DFT results

| Crystal | System | Functional | Remark | Difference between the polarities in the two interfaces' mean electron barrier (polarized up minus down) [eV] | Energy difference between the polarities (polarized up minus down) [J/m²] |
|---|---|---|---|---|---|
| a shorted capacitor of polar (Pca21) ZrO2 (001) between W(110) electrodes | 8 cation planes thick, bcc W strained to fit the film, abrupt single-domain model, polarization counted from cubic fluorite, with 1/2 O added and 1/2 H added for each outermost cation at its top interface | LDA on r2SCAN+rVV10 geometries | not checked against measurements | -0.18 | 0.04 |
| wurtzite AlN(0001) thin-film capacitor with its top and bottom Pt(111) electrodes shorted together | 8 cation planes thick, fcc Pt strained to fit the film, abrupt single-domain model, with 1/3 N added for each outermost cation at its top interface | RPBE on r2SCAN+rVV10 geometries | not checked against measurements; an electrode reconstructed | 0.19 | 0.10 |